Formula & Space group & Method & Interband ε2 (0.5 eV) & Interband ε2 (0.75 eV) & Interband ε2 (1 eV) & Interband ε2 (1.25 eV) & Interband ε2 (1.5 eV) & Interband ε2 (2 eV) \\
\hline
Au$_6$Pd$_5$Zr & Immm & r2SCAN meta-GGA & 91 & 47 & 34 & 29 & 31 & 21 \\